Relaxed structures from a DFT study of these cases:
- C on O's site with added H near the interface of amorphous SiO2 on amorphous InGaZnO4 (model 2)
- C on O's site near the interface of amorphous SiO2 on amorphous InGaZnO4 (model 2)

They can include metastable forms and reference structures, such as a clean host or a free molecule. Learned potentials proposed many of the starting structures, and made any amorphous part.

A periodic cell (CGa20HIn20O149Si35Zn20, charge +7), relaxed in r2SCAN:
246
Lattice="11 0 0 0 11 0 0 0 26.7144" pbc="T T T"
O 1.502 6.879 0.037
In 0.282 8.965 0.081
O 7.356 3.583 0.307
O 3.749 8.881 0.319
O 7.124 9.427 0.679
O 9.706 10.467 0.68
Zn 10.852 3.579 0.839
O 6.843 6.734 0.868
Zn 6.106 0.123 1.147
Zn 2.951 7.359 1.306
Ga 2.846 10.384 1.293
H 7.566 2.188 1.423
O 10.148 7.786 1.396
In 5.652 4.332 1.46
Zn 10.953 0.687 1.569
Zn 2.558 2.459 1.574
Zn 0.221 6.223 1.602
O 9.541 5.014 1.822
O 4.36 5.991 1.798
O 1.573 9.145 1.879
O 7.246 1.593 2.13
O 4.476 10.908 2.08
O 1.351 3.91 2.215
In 8.719 9.01 2.185
O 1.822 0.82 2.331
O 4.155 3.192 2.369
O 10.186 2.084 2.839
O 1.692 6.658 2.841
In 5.944 7.067 2.837
Ga 8.607 1.294 3.307
O 6.757 4.938 3.343
In 3.053 5.065 3.349
Ga 8.646 5.479 3.389
O 6.29 9.038 3.38
O 8.174 7.271 3.454
Ga 1.584 8.379 3.612
O 8.983 10.535 3.583
Zn 4.658 2.04 3.848
Ga 4.758 10.009 3.809
O 3.403 8.696 3.881
In 0.366 3.352 4.025
Zn 1.898 0.481 4.278
O 6.302 0.884 4.425
O 4.523 6.319 4.428
O 3.813 0.448 4.643
O 9.747 4.615 4.699
O 0.794 9.852 4.69
O 4.39 3.756 4.878
O 8.14 1.905 5.105
O 1.728 4.647 5.075
Ga 5.821 5.059 5.115
Zn 7.291 8.401 5.065
Zn 9.88 10.334 5.286
C 7.052 1.207 5.386
O 1.575 2.075 5.519
Ga 3.842 7.713 5.474
O 1.655 7.507 5.553
O 6.634 6.681 5.842
O 5.115 9.212 5.777
Ga 3.014 3.397 6.089
O 8.713 9.061 6.137
In 0.351 5.823 6.302
Ga 1.239 9.148 6.399
O 6.799 4.2 6.483
O 6.809 0.862 6.592
In 8.901 3.726 6.569
In 4.391 0.05 6.696
O 10.243 0.703 6.651
O 4.235 2.097 7.07
Ga 0.603 1.794 7.186
O 9.266 5.785 7.178
O 4.02 7.197 7.238
O 2.455 10.207 7.21
O 10.915 3.586 7.294
Ga 7.41 6.133 7.384
Zn 6.123 2.743 7.64
Zn 5.511 8.46 7.636
O 0.024 8.68 7.646
O 2.968 4.36 7.665
Zn 8.652 0.682 7.785
Ga 9.092 8.631 7.891
O 8.15 2.546 8.217
O 1.072 6.162 8.326
O 7.254 7.898 8.342
Ga 3.038 6.12 8.355
O 4.912 10.096 8.543
O 1.703 1.641 8.669
Zn 3.42 2.8 8.774
O 8.592 10.139 8.923
Zn 0.178 4.548 9.025
O 7.155 5.363 9.085
Ga 0.6 7.866 9.291
In 2.937 9.902 9.25
O 9.746 7.488 9.411
O 5.487 2.939 9.471
O 2.57 7.781 9.628
O 10.207 1.565 9.793
O 4.13 5.711 9.844
Ga 8.777 2.729 9.975
Ga 5.684 4.708 10.037
Ga 8.649 6.102 9.981
O 0.768 9.641 10.179
Zn 10.039 10.624 10.205
O 9.512 4.479 10.279
In 7.158 8.942 10.32
Ga 0.982 2.038 10.353
O 3.221 2.614 10.708
O 1.01 3.935 10.714
In 4.991 1.479 11.026
Ga 3.695 7.163 11.136
O 3.503 10.827 11.095
O 6.187 10.648 11.245
O 7.694 2.137 11.306
O 7.992 7.106 11.37
O 5.417 7.929 11.497
Ga 2.691 4.128 11.6
O 8.843 9.742 11.587
O 5.985 4.71 11.82
O 0.811 1.183 11.947
Zn 10.668 4.779 12.045
O 0.016 6.665 12.116
In 1.635 10.244 12.057
O 2.957 5.848 12.252
O 2.908 8.491 12.393
In 7.709 0.338 12.466
In 9.603 8.093 12.642
In 4.687 9.634 12.589
Zn 7.042 3.309 12.744
In 6.779 6.262 12.919
O 5.582 2.018 13.046
Zn 1.524 7.233 13.221
O 2.606 3.501 13.315
O 0.365 9.075 13.515
O 10.525 3.663 13.598
O 8.068 4.547 13.746
In 1.052 2.09 13.828
O 9.022 0.771 13.862
O 8.283 7.21 14.029
O 5.694 10.692 14.046
O 2.027 10.966 14.019
O 5.197 6.297 14.333
In 3.38 5.094 14.357
Si 5.406 1.24 14.52
Si 9.354 4.094 14.687
Si 0.97 10.007 14.787
O 8.832 9.381 14.927
O 2.12 6.629 15.034
O 3.984 1.547 15.195
Si 9.28 10.91 15.198
O 10.874 10.985 15.433
O 6.536 1.854 15.497
Si 8.168 8.008 15.456
O 8.949 2.834 15.587
O 4.032 8.28 15.641
O 1.54 2.586 15.694
O 9.903 5.224 15.722
Si 5.257 7.232 15.712
O 6.596 8.094 15.78
O 1.522 9.039 15.918
Si 2.536 7.817 16.117
Si 3.032 2.414 16.19
O 3.763 3.978 16.195
Si 7.903 1.908 16.395
O 8.485 0.41 16.484
O 8.958 7.39 16.69
O 5.024 6.174 16.894
Si 9.379 5.878 17.136
Si 4.548 4.742 17.472
O 8.076 5.06 17.623
O 3.051 1.856 17.678
O 2.561 7.404 17.651
O 7.822 2.415 17.903
O 5.795 3.87 17.897
O 10.416 5.997 18.35
Si 7.327 3.859 18.403
O 0.734 0.679 18.607
O 3.553 4.861 18.701
Si 2.031 1.657 18.92
Si 2.528 7.844 19.223
O 1.452 3.079 19.411
O 2.915 9.393 19.418
O 9.914 9.668 19.534
O 1.066 7.471 19.759
Si 10.904 10.952 19.805
Si 10.845 6.432 19.862
O 2.976 0.963 20.049
O 7.474 3.961 19.993
O 3.574 7.018 20.116
Si 3.806 5.436 20.213
O 9.956 1.021 20.61
Si 2.636 10.476 20.594
O 0.224 5.068 20.669
O 5.328 5.301 20.672
O 9.722 7.296 20.676
Si 1.353 3.906 20.792
Si 9.367 8.865 20.866
O 1.046 10.462 20.869
Si 6.526 4.397 21.22
O 2.767 4.63 21.15
O 7.792 8.933 21.332
O 1.078 2.784 21.95
O 5.821 3.091 21.886
O 3.412 10.164 21.967
Si 9.485 0.476 22.055
O 9.902 9.857 22.126
O 7.869 0.429 22.309
O 7.401 5.235 22.269
Si 7.394 9.895 22.585
O 5.844 9.66 22.826
Si 4.474 10.445 23.116
O 10.142 1.405 23.206
O 4.838 1.003 23.261
Si 0.576 2.149 23.319
Si 5.335 2.515 23.277
O 8.8 7.233 23.4
O 9.717 4.851 23.505
Si 8.299 5.667 23.505
O 4.042 3.309 23.952
O 1.48 1.084 24.195
O 8.11 9.658 24.178
O 6.595 2.734 24.319
O 1.077 5.911 24.312
O 0.611 3.344 24.419
Si 10.928 4.786 24.534
Si 9.101 8.353 24.495
O 3.95 9.895 24.565
O 7.545 5.406 24.902
O 3.294 7.326 24.907
O 10.572 8.773 24.907
Si 2.205 6.253 25.402
Si 3.638 3.452 25.481
O 5.717 8.129 25.501
Si 4.15 8.585 25.466
Si 1.483 1.228 25.8
Si 6.563 2.629 25.904
O 2.968 4.859 25.872
O 8.385 7.775 25.9
Zn 8.334 10.757 26.002
O 10.439 4.874 26.111
O 2.762 2.243 26.221
O 6.846 1.061 26.279
O 5.042 3.231 26.357
Si 6.906 8.021 26.547
O 1.765 10.765 26.48
O 0.265 1.873 26.699
In 8.505 5.505 26.678

A periodic cell (CGa20HIn20O149Si35Zn20, charge +7), relaxed in r2SCAN:
246
Lattice="11 0 0 0 11 0 0 0 26.7144" pbc="T T T"
O 0.218 2.018 0.074
O 7.402 3.488 0.139
O 3.824 9.215 0.061
Zn 8.151 0.564 0.476
Zn 5.452 10.517 0.507
Zn 0.112 3.833 0.706
O 7.072 9.438 0.69
O 7.106 6.831 0.775
O 9.712 10.665 0.986
Zn 2.926 7.659 1.117
O 10.042 8.002 1.211
Ga 2.687 10.438 1.332
Zn 0.133 6.502 1.45
Zn 2.912 2.44 1.579
Zn 0.104 0.837 1.674
O 4.129 6.316 1.689
O 9.64 4.993 1.77
In 6.5 3.074 2.025
O 7.965 1.67 2.13
O 1.848 9.015 2.102
O 4.402 10.74 2.081
O 1.582 3.831 2.169
In 8.533 8.908 2.254
O 1.986 0.884 2.391
O 4.527 2.887 2.503
In 5.965 6.731 2.594
O 1.264 6.579 3.011
In 2.924 5.306 3.095
O 10.636 1.607 3.448
O 6.968 4.666 3.378
Ga 8.814 5.381 3.388
O 6.2 8.704 3.354
Ga 8.905 1.061 3.51
O 8.208 7.111 3.48
Ga 4.673 9.717 3.617
Ga 1.645 8.216 3.824
O 8.866 10.264 3.807
In 0.528 3.351 3.974
Zn 4.591 1.788 4.089
O 3.483 8.389 4.247
O 4.606 5.915 4.275
Zn 1.99 0.437 4.362
O 6.496 1.149 4.455
O 3.964 0.095 4.722
O 9.889 4.52 4.694
O 0.992 9.826 4.884
O 1.826 4.631 5.033
Ga 5.883 4.7 5.055
Zn 7.359 8.201 5.109
O 4.539 3.379 5.194
O 8.459 1.689 5.311
Zn 10.073 9.864 5.252
C 7.261 1.104 5.442
Ga 4.495 7.378 5.473
O 1.27 7.414 5.62
O 1.747 1.995 5.675
O 6.479 6.422 5.799
Ga 2.943 3.488 6.048
O 5.575 8.896 5.99
O 8.939 8.656 6.154
In 0.217 5.751 6.253
O 7.022 0.478 6.52
O 6.897 3.974 6.492
In 8.97 3.497 6.589
Ga 1.491 8.968 6.582
In 4.783 10.71 6.707
O 10.466 0.372 6.996
O 9.237 5.535 7.127
O 4.011 6.974 7.199
Ga 0.755 1.753 7.296
O 10.942 3.431 7.348
Ga 7.382 5.829 7.302
O 2.861 9.924 7.308
O 4.594 1.555 7.511
H 10.802 10.593 7.534
O 3.063 4.109 7.746
Zn 5.599 7.986 7.839
Zn 8.585 0.524 7.883
Zn 6.173 2.63 7.862
O 0.193 9.01 7.893
Ga 9.094 8.448 7.968
O 8.145 2.367 8.285
Ga 3.005 5.912 8.311
O 1.118 6.073 8.263
O 7.424 7.504 8.282
O 1.71 1.457 8.821
Zn 3.481 2.495 8.826
O 5.342 9.581 8.874
O 8.5 9.958 8.946
Zn 0.079 4.61 9.069
O 7.042 5.133 9.05
O 9.852 7.236 9.23
In 3.317 9.814 9.324
Ga 0.586 7.918 9.436
O 5.418 2.942 9.666
O 2.476 7.891 9.689
O 4.115 5.832 9.82
Ga 8.452 6.141 9.831
O 10.16 1.521 9.929
Ga 8.73 2.718 10.059
Ga 5.581 4.716 10.128
O 9.396 4.506 10.223
In 6.842 9.154 10.418
Zn 9.757 10.669 10.38
Ga 0.95 1.993 10.469
O 0.116 9.282 10.712
O 3.115 2.619 10.802
O 0.876 3.892 10.755
O 3.335 10.83 11.086
Ga 3.634 7.179 11.181
O 7.915 7.256 11.178
In 4.88 1.612 11.301
O 7.652 2.222 11.42
O 5.921 10.82 11.479
Ga 2.513 4.12 11.674
O 5.317 8.021 11.692
O 8.498 9.879 11.683
O 5.9 4.856 11.903
Zn 10.401 4.801 12.022
In 1.51 10.173 11.99
O 0.819 1.163 12.096
O 10.949 6.628 12.095
O 2.917 5.819 12.25
In 9.637 8.218 12.35
O 2.78 8.411 12.37
In 7.489 0.453 12.703
Zn 7.065 3.517 12.777
In 6.747 6.544 12.832
In 4.37 9.675 12.936
O 5.759 2.091 13.335
Zn 1.398 7.187 13.254
O 2.566 3.519 13.394
O 8.261 4.933 13.399
O 10.444 3.672 13.618
O 0.338 9.034 13.574
O 9.075 0.894 13.813
In 0.934 2.179 13.917
O 8.248 7.652 13.874
O 2.416 10.588 13.915
O 5.636 10.704 14.186
In 3.447 5.161 14.317
O 5.265 6.352 14.36
Si 9.238 4.271 14.568
Si 1.146 9.948 14.708
Si 5.426 1.226 14.754
O 2.141 6.659 15.03
O 0.154 0.183 15.081
Si 9.505 0.142 15.16
O 8.267 3.175 15.24
O 8.867 9.682 15.242
O 3.963 1.618 15.263
Si 8.215 8.231 15.411
O 4.047 8.332 15.585
O 9.852 5.193 15.733
Si 5.31 7.31 15.722
O 1.524 2.648 15.756
O 6.641 8.181 15.8
O 6.517 1.491 15.899
O 1.51 9.063 15.977
Si 2.558 7.846 16.11
Si 3.029 2.537 16.224
O 3.781 4.085 16.179
Si 7.945 2.081 16.406
O 9.083 0.95 16.464
O 9.053 7.466 16.529
O 5.048 6.276 16.918
Si 9.378 5.983 17.092
Si 4.569 4.834 17.47
O 2.631 7.433 17.638
O 3.088 2.05 17.732
O 8.032 5.326 17.695
O 5.831 3.952 17.849
O 8.012 2.688 17.872
O 10.495 6.044 18.235
O 0.714 0.836 18.417
Si 7.348 4.046 18.408
O 3.568 4.928 18.695
Si 1.979 1.793 18.882
Si 2.535 7.917 19.194
O 9.826 9.803 19.192
O 1.371 3.188 19.405
O 2.923 9.47 19.357
Si 10.807 0.072 19.537
O 1.056 7.564 19.689
Si 10.836 6.522 19.758
O 2.856 1.045 20.026
O 7.432 4.059 20.004
O 3.542 7.094 20.129
Si 3.772 5.513 20.211
O 9.898 1.138 20.381
O 9.643 7.414 20.41
Si 9.258 8.982 20.51
Si 2.479 10.542 20.491
O 0.18 5.193 20.641
O 0.885 10.48 20.602
O 5.288 5.39 20.678
Si 1.289 4.008 20.789
O 7.658 9.063 20.807
O 2.719 4.71 21.135
Si 6.492 4.504 21.232
Si 9.379 0.556 21.803
O 9.75 9.923 21.816
O 7.757 0.53 21.927
O 5.791 3.22 21.935
O 1.021 2.898 21.962
O 3.047 10.255 21.964
O 5.602 9.901 22.072
Si 7.194 9.992 22.066
O 7.37 5.384 22.235
Si 4.353 10.539 22.822
O 10.058 1.427 22.998
O 4.621 1.101 23.09
O 8.959 7.309 23.235
Si 0.451 2.191 23.277
Si 5.207 2.569 23.252
O 9.665 4.885 23.443
Si 8.325 5.823 23.424
O 7.696 9.55 23.577
O 3.956 3.395 23.971
Si 8.921 8.65 24.12
O 1.305 1.131 24.237
O 1.044 5.988 24.229
O 4.144 9.86 24.29
O 6.439 2.594 24.352
O 0.472 3.375 24.409
Si 10.887 4.868 24.452
O 10.324 9.342 24.538
O 7.551 5.64 24.828
O 3.287 7.354 24.874
Si 4.209 8.617 25.27
Si 2.137 6.332 25.361
Si 3.569 3.543 25.509
O 5.732 8.104 25.491
O 8.424 8.124 25.637
Si 1.369 1.323 25.83
Si 6.324 2.651 25.928
O 2.772 4.894 25.875
O 10.436 5.035 26.042
O 2.721 2.256 26.224
O 4.929 3.379 26.399
Si 7.032 8.094 26.415
In 10.812 9.241 26.47
O 6.406 1.13 26.584
In 8.426 5.356 26.607
O 1.529 10.828 26.557
O 1.441 7.056 26.669

A periodic cell (CGa20HIn20O149Si35Zn20, charge +5), relaxed in r2SCAN:
246
Lattice="11 0 0 0 11 0 0 0 26.7144" pbc="T T T"
O 3.362 9.012 0.089
Zn 8.792 0.977 0.266
O 7.045 3.971 0.339
Zn 5.741 0.134 0.714
O 6.926 9.659 0.667
Zn 10.133 3.461 0.809
O 9.65 10.35 0.84
O 6.926 7.144 0.921
O 9.818 7.628 0.979
Ga 2.587 10.459 1.112
Zn 2.605 7.55 1.195
Zn 0.042 6.15 1.421
Zn 2.054 2.646 1.566
O 3.955 6.299 1.695
O 0.73 4.113 1.793
O 4.284 10.879 1.825
O 9.205 5.152 1.864
O 1.384 9.209 1.942
O 8.781 2.286 1.998
In 8.536 8.964 2.075
Zn 0.052 10.79 2.108
O 1.682 0.839 2.265
In 6.774 3.236 2.33
In 5.651 6.981 2.597
O 1.341 6.727 2.941
O 2.937 3.304 3.179
In 2.971 5.394 3.287
O 6.21 8.907 3.279
O 9.495 10.626 3.442
Ga 9.301 1.465 3.529
O 6.848 5.287 3.489
Ga 8.687 5.835 3.479
Ga 4.754 10.09 3.499
Zn 4.652 2.437 3.719
O 8.62 7.651 3.741
Ga 1.605 8.47 3.688
In 0.436 3.882 3.817
O 3.457 8.763 3.85
O 6.84 0.435 4.196
Zn 1.931 0.917 4.252
O 10.913 1.966 4.298
O 4.054 0.585 4.435
O 4.513 6.332 4.436
O 9.805 4.875 4.676
O 0.957 10.015 4.725
Zn 7.186 8.422 4.972
O 8.257 1.872 5.117
C 7.126 1.15 5.162
O 1.727 4.848 5.218
Ga 5.903 5.183 5.193
O 4.712 3.7 5.34
Zn 10.039 10.422 5.273
Ga 3.862 7.814 5.489
O 1.79 7.705 5.575
O 5.209 9.197 5.919
O 2.356 1.93 6.009
O 6.682 6.771 5.982
Ga 3 3.713 6.052
O 6.421 1.235 6.248
O 8.544 9.406 6.186
In 9.245 3.662 6.426
O 7.196 4.317 6.386
In 0.437 6.226 6.4
In 4.419 0.133 6.467
Ga 1.264 9.383 6.477
H 7.971 10.027 6.662
O 10.815 0.298 6.88
O 4.089 6.959 7.114
Ga 0.978 1.705 7.237
O 9.56 5.679 7.247
Ga 7.697 5.989 7.343
O 2.73 10.038 7.26
O 0.085 3.338 7.362
Zn 6.53 2.829 7.482
Zn 5.752 8.031 7.527
O 0.041 8.394 7.463
O 3.105 4.207 7.805
Zn 9.374 0.744 8.109
O 8.419 2.447 8.106
Ga 9.254 8.57 8.109
O 7.666 7.659 8.289
O 1.237 6.08 8.398
Ga 3.167 6.052 8.386
O 4.499 0.762 8.468
Zn 3.494 2.577 8.797
O 1.743 1.56 8.907
O 8.694 10.133 8.907
Zn 0.338 4.432 9.003
O 5.613 3.084 9.092
O 7.338 5.217 9.07
O 5.405 8.965 9.126
In 3.549 9.857 9.197
Ga 0.784 7.839 9.355
O 9.98 7.408 9.563
O 2.667 7.837 9.607
O 4.338 5.853 9.814
O 10.076 1.464 9.983
Ga 8.699 2.772 9.953
Ga 5.768 4.692 9.982
Ga 8.754 6.069 9.959
O 0.549 9.546 10.2
O 9.618 4.405 10.281
In 5.317 1.366 10.478
Ga 0.845 1.928 10.451
In 6.955 8.855 10.469
Zn 9.872 10.498 10.479
O 3.723 2.696 10.761
O 1.116 3.783 10.774
O 7.462 2.138 11.149
O 3.526 10.742 11.071
Ga 3.816 7.131 11.173
O 8.006 7.058 11.308
O 6.104 10.66 11.357
Ga 2.826 3.963 11.65
O 8.635 9.69 11.73
O 5.988 4.741 11.786
In 1.669 10.12 11.845
O 5.452 7.9 11.885
O 0.873 1.087 12.054
Zn 10.682 4.638 12.065
O 3.065 5.726 12.225
O 0.01 6.505 12.214
O 2.875 8.341 12.319
In 9.627 8.007 12.534
In 7.502 0.358 12.684
Zn 7.007 3.38 12.72
In 4.473 9.707 12.794
In 6.743 6.364 12.899
Zn 1.557 7.115 13.178
O 2.592 3.439 13.381
O 0.397 9.005 13.39
O 6.104 1.92 13.513
O 8.181 4.72 13.503
O 10.452 3.543 13.663
O 9.061 0.769 13.838
O 2.453 10.55 13.841
In 1.005 2.066 13.889
O 8.243 7.438 14.004
O 5.728 10.553 14.18
In 3.453 5.064 14.33
O 5.278 6.218 14.441
Si 9.225 4.115 14.625
Si 1.181 9.877 14.578
Si 5.595 1.067 14.822
O 0.18 0.084 15.011
O 2.147 6.553 15.034
Si 9.538 0.005 15.161
O 8.952 9.509 15.238
O 4.114 1.496 15.291
O 8.381 3.002 15.42
Si 8.191 8.113 15.494
O 1.632 2.503 15.718
O 9.816 5.124 15.747
O 4.035 8.22 15.655
Si 5.303 7.216 15.772
O 6.61 8.133 15.845
O 1.484 8.959 15.844
O 6.607 1.226 16.067
Si 2.527 7.76 16.105
Si 3.133 2.404 16.203
O 3.864 3.965 16.167
O 9.171 0.754 16.523
Si 8.017 1.879 16.53
O 8.937 7.338 16.667
O 5.081 6.185 16.989
Si 9.37 5.853 17.148
Si 4.613 4.716 17.477
O 3.099 1.957 17.729
O 2.519 7.432 17.658
O 8.124 5.104 17.849
O 5.865 3.832 17.89
O 8.018 2.467 18.012
O 10.541 6.01 18.229
O 0.691 0.748 18.378
Si 7.363 3.844 18.521
O 3.536 4.805 18.642
Si 1.94 1.731 18.838
Si 2.492 7.865 19.233
O 9.779 9.726 19.156
O 1.297 3.122 19.345
Si 10.758 0.004 19.497
O 2.905 9.403 19.474
Si 10.795 6.478 19.773
O 1.03 7.507 19.783
O 2.798 1.013 20.013
O 7.354 3.844 20.124
O 3.529 6.984 20.077
Si 3.71 5.396 20.157
O 9.816 1.088 20.276
O 9.576 7.367 20.385
Si 9.165 8.933 20.478
Si 2.422 10.534 20.538
O 0.092 5.12 20.627
O 5.218 5.224 20.619
O 0.824 10.448 20.595
Si 1.199 3.929 20.744
O 7.556 9.001 20.77
O 2.631 4.63 21.077
Si 6.373 4.363 21.301
Si 9.234 0.534 21.689
O 9.642 9.915 21.746
O 7.609 0.492 21.756
O 0.912 2.82 21.903
Si 7.064 9.96 22.006
O 2.968 10.389 22.037
O 5.62 3.145 22.064
O 5.47 9.828 22.094
O 7.178 5.312 22.292
O 9.855 1.437 22.882
Si 4.282 10.509 22.929
Si 0.27 2.149 23.208
O 8.699 7.302 23.219
O 4.753 0.994 23.344
Si 5.113 2.546 23.444
O 9.474 4.887 23.456
Si 8.124 5.802 23.478
O 7.608 9.623 23.523
O 3.742 3.224 24.085
Si 8.727 8.63 24.125
O 1.08 1.065 24.154
O 0.252 3.308 24.346
O 0.841 5.86 24.294
O 3.926 9.792 24.342
O 6.301 2.841 24.542
Si 10.643 4.774 24.525
O 10.184 9.189 24.518
O 3.104 7.264 24.809
O 7.393 5.669 24.895
Si 3.932 8.556 25.34
Si 1.995 6.223 25.351
Si 3.323 3.388 25.622
O 5.469 8.132 25.597
O 8.123 8.184 25.615
Si 0.956 1.238 25.758
O 2.701 4.85 25.91
Si 6.238 2.896 26.137
O 10.135 4.874 26.088
O 2.21 2.291 26.273
In 10.846 8.914 26.391
O 1.325 10.781 26.432
O 10.586 1.778 26.494
Si 6.777 8.32 26.47
O 4.634 3.027 26.552
O 1.247 6.988 26.614
O 6.858 1.454 26.704
In 8.299 5.784 26.701

A periodic cell (CGa20HIn20O149Si35Zn20, charge +5), relaxed in r2SCAN:
246
Lattice="11 0 0 0 11 0 0 0 26.7144" pbc="T T T"
In 8.348 5.873 0.004
O 3.387 9.11 0.141
Zn 8.739 1.051 0.258
O 7.038 4.078 0.353
Zn 5.587 0.228 0.539
O 6.681 9.705 0.684
Zn 10.141 3.508 0.81
O 9.541 10.371 0.812
O 9.765 7.625 0.859
O 6.972 7.239 0.957
Ga 2.523 10.569 1.086
Zn 2.644 7.604 1.223
Zn 0.07 6.231 1.401
O 4.029 0.543 1.499
Zn 2.038 2.646 1.534
O 3.982 6.282 1.648
O 0.766 4.144 1.807
O 9.282 5.178 1.894
O 8.768 2.345 2.006
In 8.436 8.965 1.971
O 1.354 9.319 1.954
Zn 10.933 10.837 2.092
In 6.756 3.268 2.311
O 1.432 0.984 2.4
In 5.635 6.967 2.594
Zn 4.516 1.911 2.923
O 1.412 6.764 2.87
O 3.086 3.243 3.054
In 3.005 5.312 3.207
O 6.325 8.77 3.394
O 9.449 10.774 3.438
O 6.935 5.346 3.527
Ga 8.775 5.931 3.471
Ga 9.119 1.558 3.606
O 8.821 7.742 3.631
Ga 1.606 8.503 3.67
In 0.334 3.995 3.785
O 3.491 8.637 3.75
Ga 4.962 9.843 4.083
Zn 2.036 0.735 4.229
O 4.002 0.444 4.344
O 6.628 0.139 4.407
O 4.539 6.27 4.434
O 10.343 2.442 4.684
O 0.968 10.024 4.739
O 9.978 5.268 4.762
O 7.885 1.837 5.045
Zn 7.521 8.378 4.977
O 1.79 4.801 5.12
C 6.83 1.087 5.189
Ga 5.99 5.292 5.224
Zn 9.997 10.359 5.214
O 4.695 3.809 5.409
H 5.15 2.954 5.476
Ga 3.678 7.689 5.478
O 1.71 7.723 5.565
O 4.91 9.224 5.896
O 2.402 1.818 6.023
Ga 2.893 3.665 6.084
O 6.768 6.861 6.109
O 8.666 9.366 6.126
O 6.033 1.422 6.165
O 7.254 4.327 6.324
In 9.372 3.57 6.362
In 0.363 6.232 6.372
In 4.142 0.237 6.544
Ga 1.123 9.441 6.572
O 10.879 0.201 6.887
O 4.076 6.829 7.054
Ga 1.007 1.629 7.321
O 0.199 3.283 7.379
O 9.62 5.487 7.375
Ga 7.784 5.903 7.41
Zn 5.68 7.973 7.402
O 2.628 9.998 7.36
Zn 6.621 2.875 7.549
O 10.974 8.32 7.557
O 3.124 4.132 7.81
Ga 9.134 8.787 7.8
O 8.47 2.412 8.032
Zn 9.361 0.687 8.084
O 1.259 6.048 8.307
Ga 3.161 5.995 8.402
O 4.489 0.674 8.542
O 8.098 7.461 8.494
Zn 3.519 2.549 8.878
O 8.676 10.13 8.937
O 1.797 1.502 8.956
Zn 0.301 4.462 9.014
O 5.533 8.866 9.004
O 5.599 3.031 9.094
O 7.333 5.127 9.073
In 3.639 9.747 9.238
Ga 0.806 7.827 9.374
O 2.712 7.763 9.591
O 4.34 5.78 9.816
O 10.098 1.422 9.938
Ga 8.73 2.736 9.939
Ga 8.82 6.112 9.888
Ga 5.782 4.635 10.017
O 0.643 9.598 10.097
O 10.367 7.112 10.215
O 9.62 4.357 10.27
In 5.355 1.313 10.535
Ga 0.844 1.897 10.468
In 7.004 8.788 10.466
Zn 9.921 10.426 10.463
O 3.762 2.636 10.821
O 1.133 3.747 10.776
O 7.48 2.092 11.114
O 3.588 10.627 11.109
Ga 3.811 7.044 11.204
O 7.958 6.984 11.263
O 6.161 10.58 11.32
Ga 2.822 3.889 11.694
O 8.704 9.602 11.707
O 5.993 4.668 11.816
In 1.685 10.079 11.83
O 5.431 7.854 11.862
O 0.901 1.05 12.063
Zn 10.668 4.559 12.069
O 3.089 5.644 12.251
O 2.838 8.244 12.334
In 9.705 7.836 12.404
In 7.542 0.234 12.678
Zn 7.055 3.312 12.73
O 10.945 6.255 12.807
In 6.772 6.309 12.894
In 4.455 9.598 12.854
Zn 1.571 7.048 13.287
O 0.398 8.996 13.331
O 2.604 3.373 13.424
O 6.139 1.835 13.486
O 8.206 4.676 13.511
O 10.427 3.402 13.67
O 2.483 10.485 13.838
O 9.056 0.726 13.851
In 1.013 2.008 13.928
O 8.234 7.474 13.926
O 5.761 10.48 14.167
In 3.486 5.005 14.349
O 5.294 6.195 14.424
Si 1.184 9.82 14.542
Si 9.248 4.054 14.63
Si 5.637 0.996 14.809
O 0.203 0.04 14.999
O 2.229 6.482 15.132
Si 9.558 10.973 15.172
O 4.165 1.434 15.3
O 8.972 9.487 15.293
O 8.34 2.991 15.436
Si 8.215 8.077 15.439
O 4.071 8.224 15.63
Si 5.328 7.198 15.748
O 1.683 2.417 15.757
O 9.879 5.02 15.77
O 6.64 8.098 15.832
O 1.482 8.887 15.8
O 6.648 1.144 16.059
Si 2.578 7.75 16.125
Si 3.19 2.343 16.219
O 3.917 3.908 16.177
O 9.228 0.766 16.523
Si 8.031 1.847 16.537
O 8.957 7.258 16.586
O 5.088 6.168 16.964
Si 9.41 5.806 17.123
Si 4.634 4.704 17.476
O 2.599 7.532 17.699
O 3.173 1.928 17.761
O 5.883 3.842 17.94
O 8.179 5.062 17.861
O 7.998 2.425 18.029
O 10.564 6.042 18.218
O 0.757 0.734 18.391
Si 7.392 3.826 18.537
O 3.538 4.836 18.625
Si 1.992 1.734 18.851
O 9.816 9.743 19.156
O 1.326 3.132 19.322
Si 2.519 7.914 19.277
Si 10.796 0.019 19.499
O 2.943 9.436 19.591
Si 10.812 6.516 19.755
O 1.035 7.56 19.774
O 2.815 1.051 20.074
O 7.4 3.866 20.148
Si 3.727 5.41 20.142
O 3.522 6.996 20.121
O 9.843 1.121 20.241
O 9.587 7.394 20.39
Si 9.168 8.961 20.465
O 0.131 5.155 20.606
O 5.248 5.249 20.574
O 0.83 10.488 20.644
Si 2.429 10.581 20.619
Si 1.223 3.951 20.712
O 7.55 9.041 20.731
O 2.665 4.622 21.067
Si 6.389 4.401 21.291
Si 9.225 0.584 21.641
O 7.598 0.558 21.666
O 9.615 9.961 21.734
O 0.908 2.852 21.877
Si 7.041 10.035 21.93
O 5.613 3.189 22.046
O 5.441 9.931 22.026
O 2.943 10.475 22.142
O 7.135 5.36 22.328
O 9.823 1.496 22.844
Si 4.31 10.59 22.956
Si 0.24 2.2 23.172
O 8.637 7.392 23.231
O 4.8 1.062 23.395
Si 5.113 2.628 23.441
O 9.435 4.971 23.469
Si 8.086 5.885 23.495
O 7.549 9.725 23.467
O 1.033 1.118 24.139
O 3.721 3.284 24.064
Si 8.654 8.742 24.104
O 0.224 3.368 24.307
O 0.79 5.946 24.298
O 4.052 9.868 24.398
O 6.293 2.986 24.53
Si 10.618 4.832 24.515
O 10.12 9.287 24.497
O 3 7.412 24.78
O 7.394 5.785 24.938
Si 1.955 6.316 25.337
Si 3.907 8.618 25.367
Si 3.301 3.475 25.598
O 5.374 8.005 25.648
O 8.02 8.376 25.605
Si 0.911 1.322 25.734
O 2.682 4.945 25.868
Si 6.229 3.017 26.126
O 10.144 4.908 26.092
O 2.165 2.381 26.241
In 10.808 8.975 26.347
O 1.255 10.863 26.435
O 10.538 1.841 26.482
O 4.62 3.155 26.529
Si 6.679 8.366 26.466
O 1.25 7.078 26.628
O 6.834 1.558 26.673
